Computed values

## HfPt5As (P4/mmm)
r²SCAN results
worst-axis ρ0λ: 34.6 ×10⁻¹⁶ Ω m²

## Cs2Pd3S4 (P63/mmc)
r2SCAN+rVV10 results
first-neighbor distance r(Pd–S): 2.35 Å
first-neighbor distance r(Cs–S): 3.54 Å

## Co5Ga4Ge (P4/mmm)
r²SCAN results
computed bandgap: 0.00 eV

## Sc2Co (I4/mcm)
r²SCAN results
magnetic moment per atom: 0.00 μB/atom

## Pt6AuZn5 (Immm)
r²SCAN results
real part of the relative permittivity at 633 nm: -4.6
imaginary dielectric function ε2(633 nm): 17

## GdYSe2F2 (P4mm)
r²SCAN results
mean Bader basin volume V_Bader of Gd: 15.3 Å³
mean Bader basin volume V_Bader of Y: 13.6 Å³
mean Bader basin volume V_Bader of Se: 27.6 Å³
mean Bader basin volume V_Bader of F: 11.9 Å³

## AgMgSe2 (P4/mmm)
r²SCAN results
formation energy: -0.76 eV atom⁻¹

## Rb2SCl4 (I4/mmm)
r2SCAN+rVV10 shifted to the HSE06 gap results
n∞: 1.84
high-frequency relative permittivity: 3.38
real part of the complex refractive index at 589 nm: 1.91
long-wavelength birefringence: 0.413
589 nm birefringence: 0.486
Abbe number: 17

## Ca2Co2SiC (Immm)
r²SCAN results
Co NQCC (absolute value): 55.3 MHz
Co NQR frequency ν_NQR (highest line): 11.4 MHz
EFG Vzz (Si): -6.31 ×10²¹ V/m²
EFG asymmetry (Si): 0.89
EFG Vzz (C): -4.38 ×10²¹ V/m²
EFG asymmetry (C): 0.11

## Ca2PdPt3Si4 (P-4m2)
r²SCAN results
⟨q_Bader⟩(Ca): 1.43 e
⟨q_Bader⟩(Pd): -0.69 e
⟨q_Bader⟩(Pt): -1.85 e
⟨q_Bader⟩(Si): 0.84 e

## Mg2Ta2Ir3 (R-3m)
r²SCAN results
worst-axis ρ0λ: 23.6 ×10⁻¹⁶ Ω m²

## Mg6RhZn (I4/mmm)
r²SCAN results
spectral reflectance R(λ) at 450 nm: 72 %
spectral reflectance R(λ) at 550 nm: 72 %
spectral reflectance R(λ) at 633 nm: 69 %
spectral reflectance R(λ) at 650 nm: 69 %

## Pd5Zn3 (Pbam)
r²SCAN results
⟨q_Bader⟩(Pd): -0.31 e
⟨q_Bader⟩(Zn): 0.52 e

## Fe4OF7 (P21)
HSE results
computed minimum direct energy gap: 1.72 eV

## InGaWO6 (P-31c)
r²SCAN results
O NQCC (absolute value): 2.68 MHz
O NQR frequency ν_NQR (highest line): 0.715 MHz

## Y4AuAsTe2 (P2/m)
r2SCAN+rVV10 results
interband ε2 at 3 eV: 8.7
interband ε2 at 5 eV: 8.9